Calculated properties

H_i in a-In-Ga-O (In:Ga = 1:5), mean of the values at the individual sites by HSE06 (relaxed in HSE06) (remark: a learned potential made the glass; probably too shallow; leaves out levels buried in the valence band, so may be too shallow) -> occupied H single-particle level referenced to the conduction band edge, charge -1 -2.69 eV